Computed values

| Formula | Symmetry | Functional | Remark | Result |
|---|---|---|---|---|
| GaPtLa$_{2}$ | P2$_{1}$/m, No. 11 | DFT-r2SCAN | - | average Bader volume per La atom 24.3 Å³; average Bader volume per Pt atom 31.1 Å³; average Bader volume per Ga atom 27.6 Å³ |
| SnGaMo$_{4}$C$_{2}$ | P$\bar{6}$m2, No. 187 | DFT-r2SCAN | - | N(E$_{F}$) with SOC 0.59 per eV per atom |
| InPd$_{5}$P | P4/mmm, No. 123 | DFT-r2SCAN | - | G 59.8 GPa; E-modulus 161 GPa; Poisson coefficient 0.34; mass per unit volume 10.4 g/cm^3; incompressibility K 171 GPa; elastic anisotropy index Aᵁ 0.79 |
| MoNdBa$_{2}$O$_{6}$ | C2/m, No. 12 | DFT-HSE06 | 4f levels left out | calculated min. direct gap 1.32 eV |
| MgAg2Ga | P4/mmm | DFT-r2SCAN | - | wavelength of the dip in reflectivity 510 nm; R$_{min}$ at the reflectivity dip 67 % |
| AgPdSc$_{4}$ | F$\bar{4}$3m, No. 216 | DFT-r2SCAN | - | unscreened Drude plasma energy 1.49 eV; lowest plasmon excitation energy 11.65 eV; negative of the ratio of the real to the imaginary part of the permittivity at 633 nm 0.02; percentage of solar radiation absorbed by an opaque slab 45 %; daylight transmittance of a 10 nm film 25 %; mean imaginary part of the interband dielectric function from 800 to 2500 nm 31 |
| VNb$_{6}$Rb$_{2}$Cl$_{18}$ | R$\bar{3}$, No. 148 | r²SCAN+U | - | valence-band hole effective mass within the ab plane 13 m_0; c-axis hole mass m$_{h}$,c 4.0 m_0 |
| Ga$_{4}$Yb | I4/mmm, No. 139 | DFT-r2SCAN | - | unscreened Drude plasma energy 4.42 eV; smallest principal Drude plasma energy ħω_p 2.64 eV; lowest plasmon excitation energy 13.65 eV; percentage of solar radiation absorbed by an opaque slab 36 %; daylight transmittance of a 10 nm film 15 %; hyperbolic window width 0.00 eV |